Computed values

Compound; Symmetry; System; Method; Remark; Result
rhombohedral NaCa2AgBr6; R3; Lu_Ca (site 1 of 2), 1 in 6; DD-PBE0; doubtful: the run may have ended in a false, metastable or unconverged electronic or spin state; "calculated largest spacing between adjacent energy levels near the Fermi level 3.809 eV; calculated occupied-unoccupied gap 0.000 eV; net spin magnetic moment per cell 0.500 μ_B; maximum local spin moment 0.170 μ_B"
Ta3TiVC5; I4mm; (110) surface, 6.6 Å film; DFT-HSE06; -; calculated bandgap energy 0.00 eV
monoclinic Pd2AsTe; P2_1/c; -; r²SCAN+D3(BJ); -; mean atomic volume 19.3 Å3/atom
ZnIn2; Fm-3m; Hg substituting for In, 1 in 16; DFT (LDA); doubtful; near-Fermi-level density of states (DOS, window half-width ≈ 0.4 eV) 0.351 states/eV per atom
monoclinic Cd5S3Te2; Cm; P_S (site 2 of 3), 1 in 9; r²SCAN+D4; doubtful: the moment doesn't fit the electron count, so bands are partly filled on this k-mesh; "net spin magnetic moment per cell 0.552 μ_B; maximum local spin moment 0.115 μ_B"
orthorhombic KLiCu2Br4; I222; -; PET-MAD-S 1.6 (machine-learned potential); -; frequency of the lowest Γ-point optical mode (negative values denote imaginary frequencies) 25.77 1/cm
Ga4Al4Se7S; P3m1; neutral Se-on-Ga antisite (site 1 of 4), 48-atom cell; RS-DDH; -; "calculated largest spacing between adjacent energy levels near the Fermi level 0.693 eV; calculated occupied-unoccupied gap 0.000 eV"
orthorhombic aluminum tetraoxycarbide (Al4CO4); Cmc2_1; Nb_Al (site 3 of 3), 6.25% Nb; DFT-r2SCAN; -; net spin magnetic moment per cell 2 μ_B
TiSi6C7; Imm2; Ge substituting for C (site 4 of 4), 7.14% Ge; HISS; -; "calculated largest spacing between adjacent energy levels near the Fermi level 0.849 eV; calculated occupied-unoccupied gap 0.849 eV"
hexagonal Mg14InBi; P-6m2; -; DFT-HSE06; -; near-Fermi-level density of states (DOS, window half-width ≈ 0.4 eV) 0.364 states/eV per atom
Cu2SnCl6; -; Pd_Cu in a sheet, 1 in 8; DFT-PBEsol; doubtful: the moment doesn't fit the electron count, so bands are partly filled on this k-mesh; "net spin magnetic moment per cell 1.497 μ_B; maximum local spin moment 0.901 μ_B"
Hf3Ti2S4Se6; -; V_S^{0} (site 2 of 4) in a sheet, 30-atom cell; TASK; -; WF 4.74 eV
hexagonal ZrTi5(10-10) surface; P-62m; 8.9 Å film; BEEF-vdW; -; calculated bandgap energy 0.00 eV
Hf5Te8; C2/m; -; MACE-MPA-0 (machine-learned potential); -; K_0 48 GPa
orthorhombic YZr5Zn6; Immm; V_Zn^{0} (next to 1 Y, 6 Zn and 7 Zr), 24-atom cell; r²SCAN+SOC; -; near-Fermi-level density of states (DOS, window half-width ≈ 0.4 eV) 0.750 states/eV per atom
Zr5NbCN5; P4/mmm; Ta substituting for Nb, 1 in 4; DFT-r2SCAN; -; near-Fermi-level density of states (DOS, window half-width ≈ 0.4 eV) 0.278 states/eV per atom
CdHg2Te3; P3m1; -; DFT-HSE06; -; "calculated largest spacing between adjacent energy levels near the Fermi level 0.280 eV; calculated occupied-unoccupied gap 0.280 eV"
monoclinic KMgSbBr2Cl4; C2; -; DFT-HSE06; -; "mean separation ⟨d⟩ between chlorine and its 2 closest neighbors 2.592 Å; mean separation ⟨d⟩ between bromine and its 2 closest neighbors 2.751 Å"
tetragonal La2Pd4GaAs3; P-4m2; Ga_La^{0}, 30-atom cell; DFT-r2SCAN; -; near-Fermi-level density of states (DOS, window half-width ≈ 0.4 eV) 0.474 states/eV per atom
monoclinic Al3BAs3P; Cm; -; DFT-r2SCAN; -; "hole eff. mass (directional harmonic avg.) 0.249 m0; polycrystalline shear modulus in the Voigt-Reuss-Hill approximation 56.26 GPa; VRH Young's modulus 139.4 GPa; Al3BAs4–Al3BP4 mixing energy (Cm endmembers as reference) -13.72 meV/atom; VRH Poisson's ratio 0.239; empirical Vickers hardness estimate 8.495 GPa"
monoclinic SnWMoSe3S3; Cm; -; SOGGA; doubtful: it includes the strain energy of another functional's geometry; SnWMoS6–SnWMoSe6 mixing energy (Cm endmembers as reference) 4.173 meV/atom
orthorhombic Zn6Cd2SeTe7; Pmm2; -; DFT-r2SCAN; -; E_f -0.56 eV atom⁻¹
BaMgPF; P4/nmm; -; DFT-r2SCAN; -; "calculated largest spacing between adjacent energy levels near the Fermi level 2.136 eV; calculated occupied-unoccupied gap 2.136 eV"
orthorhombic Ba2Mg4GaSn3; C222; Al_Mg (site 2 of 3), 1 in 12; DFT-r2SCAN; -; substitutional energy 0.27 eV
IrCoGa2; P4/mmm; Rh substituting for Co, 1 in 8; DFT-r2SCAN; doubtful; substitutional energy -1.01 eV
monoclinic CuIrS2; P2_1/m; Ir_S^{0} (site 2 of 2), 32-atom cell, from the pure elements; DFT-HSE06; doubtful: it includes the strain energy of another functional's geometry; formation enthalpy 4.35 eV
alpha-yttrium fluorosulfide(1 0 0) surface; -; 20.5 Å film; DFT-r2SCAN; -; E_surf 0.90 J/m^2
LaCoC; P21/c; (001) surface, 11.1 Å film; DFT-PBEsol; -; near-Fermi-level density of states (DOS, window half-width ≈ 0.2 eV) 0.734 states/eV per atom
tetragonal LaMnIn5; P4/mmm; La_Mn^{0}, 28-atom cell; DFT-r2SCAN; -; "near-Fermi-level density of states (DOS, window half-width ≈ 0.4 eV) 0.507 states/eV per atom; electron spin polarization in an energy window around E_F -3.11 %; net spin magnetic moment per cell 10.69 μ_B; maximum local spin moment 3.919 μ_B"
cubic Sr8N4O; F-43m; -; DFT-HSE06; -; calculated bandgap energy 0.86 eV
RuPt; P-6m2; neutral Ru-on-Pt antisite, 36-atom cell; DFT-r2SCAN; -; near-Fermi-level density of states (DOS, window half-width ≈ 0.4 eV) 1.314 states/eV per atom
SrMgIrGe2; I-4m2; Si substituting for Ge, 1 in 10; vdW-DF2; -; near-Fermi-level density of states (DOS, window half-width ≈ 0.4 eV) 0.550 states/eV per atom